Computed values

PBE predicts that gold cobalt gallium sulfide (AuCo4GaS8) (F-43m) has a lattice parameter a of 9.694 Å, a ρ of 5.534 g/cm3, a mean nearest-neighbour (NN) spacing of 2.273 Å, a minimum first-shell distance around Au of 2.419 Å and a longest Au bond length in the first coordination shell of 2.419 Å.
r2SCAN gives B27 titanium monosilicide a density of electronic states g(E) within roughly 0.2 eV on either side of the Fermi level of 0.276 states/eV per atom.
PBE predicts that LiRuCd2 (Fm-3m) has a ρ of 8.063 g/cm3, a mean nearest-neighbour (NN) spacing of 2.813 Å, a lattice parameter a of 6.497 Å and an average of the 8 shortest interatomic distances from the Cd site of 2.813 Å.
PBE predicts that dicalcium cuprate (Immm) has a density of electronic states g(E) within roughly 0.2 eV on either side of the Fermi level of 0.122 states/eV per atom.
r2SCAN+rVV10 gives palladium gold tin antimonide (PdAu2Sn2Sb) (P-4m2) a density of electronic states g(E) within roughly 0.2 eV on either side of the Fermi level of 0.381 states/eV per atom.
PBE gives Ge4WSiO8 (P2/m) a density of electronic states g(E) within roughly 0.4 eV on either side of the Fermi level of 0.178 states/eV per atom.
PBE gives Zn2SSe (P-4m2) (+2.4% uniaxial strain along [001]) a min. optical phonon freq. at Γ (imag. as negative) of 67.48 1/cm, an average ε_∞ of 6.643 and a long-wavelength index of refraction (isotropic average) of 2.577.
SCAN predicts that cobalt platinum ruthenium silicide (CoPt2RuSi4) (Pm) (at 6 GPa) has a density of electronic states g(E) within roughly 0.2 eV on either side of the Fermi level of 0.180 states/eV per atom, a spin polarization near E_F of 25.31 % and a largest local magnetic moment (spin contribution) of 0.240 μ_B.
revPBE gives PbCaFeNbO6 (F-43m) a density of electronic states g(E) within roughly 0.2 eV on either side of the Fermi level of 0.561 states/eV per atom, a spin polarization near E_F of -39.35 % and a largest local magnetic moment (spin contribution) of 1.924 μ_B.
MACE-MPA-0 (machine-learned potential) predicts that InBAsSb (R3m) has a ΔE_f of 0.21 eV/atom.
PBEsol predicts that SnS (Pnma) (-0.8% biaxial strain in the (010) plane) has a longest Sn bond length in the first coordination shell of 2.679 Å and a strain component in the direction normal to (010) of 0.499 %.
PBE gives elpasolite Cs2LiYCl6 (Fm-3m) (-2.4% uniaxial strain along [001]) a ρ of 3.205 g/cm3, a mean nearest-neighbour (NN) spacing of 2.830 Å, a minimum first-shell distance around Cl of 2.541 Å, a longest Cl bond length in the first coordination shell of 2.713 Å and a mean transverse strain ε_trans of 1.000 %. In the lab, unstrained Cs2LiYCl6 (Fm-3m) shows a density of 3.31 g/cm³.